compound, space group, case, functional, electron affinity (EA) [eV]
monoclinic AgCdGaTe3(010) slab, Cm, 6.7 Å film, r2SCAN+D3(BJ), 3.90